First-principles data

Cu₈Be (I4/mmm) by phonons alone in r²SCAN, at 300 K => electron λ_mfp (300 K, r2SCAN, any SOC correction applied) 24.0 nm, resistivity due to electron-phonon scattering at room temperature 3.28 μΩ·cm
La₂Mg₂Al₁₅ (R3̄m) by phonons alone in r²SCAN, at 300 K => electron λ_mfp (300 K, r2SCAN, any SOC correction applied) 6.4 nm, ρph(300 K) from r2SCAN with any SOC correction 23.44 μΩ·cm
Pr₃Ni₂B₂N₃ (I4/mmm) by phonons alone in r²SCAN, at 300 K => electron λ_mfp (300 K, r2SCAN, any SOC correction applied) 4.1 nm, ρph(300 K) from r2SCAN with any SOC correction 50.51 μΩ·cm
Ca5Ni2Sb (I4/mcm) by the Boltzmann equation for a metal (on r²SCAN's electron-phonon coupling, with PBEsol's spin-orbit correction) => electron λ_mfp (300 K, r2SCAN, any SOC correction applied) 5.9 nm, ρph(300 K) from r2SCAN with any SOC correction 62.71 μΩ·cm, ρ(300 K) for 8 nm × 8 nm wire (r2SCAN, SOC-corrected where applicable) 80.6 μΩ·cm, Drude scattering time τ at room temperature 17.4 fs, resistivity along the most resistive direction divided by that along the least resistive (r²SCAN, any spin-orbit correction included) 3.65, phonon-limited resistivity at room temperature along the most conductive direction (r2SCAN, with any spin-orbit correction) 47.53 μΩ·cm
beta1-Cu₃Al (Fm3̄m) by phonons alone in r²SCAN, at 300 K => electron λ_mfp (300 K, r2SCAN, any SOC correction applied) 16.7 nm, ρph(300 K) from r2SCAN with any SOC correction 4.42 μΩ·cm
HfZr₂N (Cmc2₁) by the Boltzmann equation for a metal (on r²SCAN's electron-phonon coupling, with PBEsol's spin-orbit correction) => electron λ_mfp (300 K, r2SCAN, any SOC correction applied) 3.9 nm, ρph(300 K) from r2SCAN with any SOC correction 64.90 μΩ·cm, ρ(300 K) for 8 nm × 8 nm wire (r2SCAN, SOC-corrected where applicable) 49.6 μΩ·cm, Drude scattering time τ at room temperature 12.4 fs, resistivity along the most resistive direction divided by that along the least resistive (r²SCAN, any spin-orbit correction included) 3.72, phonon-limited resistivity at room temperature along the most conductive direction (r2SCAN, with any spin-orbit correction) 39.10 μΩ·cm
Ta₂Re (P3̄m1) by the Boltzmann equation for a metal (on r²SCAN's electron-phonon coupling, with PBEsol's spin-orbit correction) => electron λ_mfp (300 K, r2SCAN, any SOC correction applied) 15.1 nm, resistivity due to electron-phonon scattering at room temperature 6.88 μΩ·cm, ρ(300 K) for 8 nm × 8 nm wire (r2SCAN, SOC-corrected where applicable) 17.9 μΩ·cm, τ_Drude (300 K, r2SCAN, SOC-corrected where applicable) 18.1 fs, resistivity along the most resistive direction divided by that along the least resistive (r²SCAN, any spin-orbit correction included) 1.10, phonon-limited resistivity at room temperature along the most conductive direction (r2SCAN, with any spin-orbit correction) 6.67 μΩ·cm
Ti₆Al₂H (Fm3̄m) by phonons alone in r²SCAN, at 300 K => electron λ_mfp (300 K, r2SCAN, any SOC correction applied) 3.5 nm, resistivity due to electron-phonon scattering at room temperature 62.15 μΩ·cm